DFT results

Within DFT-PBEsol, CaCd$_2$PdPt in Cmcm (keeping the CaMg$_2$PdPt lattice) is found to have a density of states within about 0.2 eV of the Fermi energy of 0.358 states/eV per atom.